With learned potential, on a structure that it relaxed and DFT didn't, we obtain for the (0001) surface plane of Hf3O (R-3c) a MLIP adsorption energy of O (MLIP-relaxed structure, no DFT relaxation) of -3.64 eV. With learned potential, on a structure that it relaxed and DFT didn't, we obtain for the (0 1 0) surface plane of Ti8C4N3 (C2/m) a MLIP adsorption energy of O (MLIP-relaxed structure, no DFT relaxation) of -3.09 eV.